[DFT-HSE06] MoPt3Pd3, (0001) film, about 9 Å thick (on the ordered crystal's own axes), with Cu for the outermost Pd: calculated energy gap = 0.0 eV
[optPBE-vdW] cubic TaRhCoZn in F4̄3m: magnetization M = 0.2 μB/atom
[optPBE-vdW] Ag4CuIn in P4/mmm, (110) surface, 4.2 Å film: work function Φ = 4.5 eV
[r2SCAN+rVV10] orthorhombic Sn₄SeTe₃ in Cmmm, substitutional Br impurity at the Se site, site fraction 1/4 (remark: doubtful: it includes the strain energy of another functional's geometry): substitution energy E_sub = 0.2 eV